First-principles data

Q: What does r2SCAN+rVV10 give for SnAgCs2Cl6 (#139)?
A: The reflectance (450 nm) is 13 %, the reflectance (550 nm) is 17 %, the reflectance (633 nm) is 14 % and the reflectance (650 nm) is 13 %.

Task: estimate the r²SCAN result for ScCo2Ge4 (Pnma).
Answer: nearest neighbours (Co–Ge) 2.36 Å and nearest neighbours (Sc–Ge) 2.77 Å